CrMo₃Ru₂ in R-3m, +1.2% biaxial strain in the (11-20) plane by vdW-DF2 => volume 16.2 Å³/atom
ZrS₂ in P6₃mc, -1.5% biaxial strain in the (0001) plane by DFT-LDA => energy relative to the unstrained cell 5.330 meV/atom, mean in-plane stress, positive in tension -2.756 GPa
HfSe₃ in P2₁/m, -1.5% biaxial strain in the (001) plane, other dimensions held by HISS => calculated smallest direct gap 1.396 eV
Zr4PdAg3 in P4/mmm by AM05 (remark: doubtful: it includes the strain energy of another functional's geometry) => formation energy -0.18 eV/atom
Zr₂VZn in P4/mmm by GGA-PBEsol => resistivity times mean free path, ρλ (mean over directions) 8.614 10⁻¹⁶ Ω m², resistivity times mean free path, ρλ (in the basal plane) 7.522 10⁻¹⁶ Ω m², resistivity times mean free path, ρλ (along c) 12.14 10⁻¹⁶ Ω m², Poisson's ratio (Hill average) 0.374
La₂InGe in Fm-3m by WC => calculated band gap 0.00 eV
MgY₂Li in P4mm by PET-OMat-S (machine-learned potential) => shear modulus (Hill average) 15.50 GPa, Young's modulus (Hill average) 40.03 GPa, elastic constant C11 48.67 GPa, elastic constant C12 19.32 GPa, elastic constant C13 28.12 GPa, elastic constant C33 39.04 GPa
Ca4AsBiO in I4mm, on the lattice of Ca4AsSbO by HSE => calculated band gap 1.72 eV
4H-SnS₂ in P6₃mc by vdW-DF-C09 => volume 22.3 Å³/atom
BeO in P4₂/mnm, +2% biaxial strain in the (110) plane by r²SCAN => strain normal to the (110) plane -1.000 %
CdHgZn₂S₄ in R3m, -4.5% uniaxial strain along [11-20] by HSE => lowest optical phonon at the zone centre (negative if imaginary) 27.94 cm⁻¹
sphalerite (ZnS), +6.75% shear strain between [110] and [001] by DFT-LDA => energy relative to the unstrained cell 13.70 meV/atom, shear stress 3.499 GPa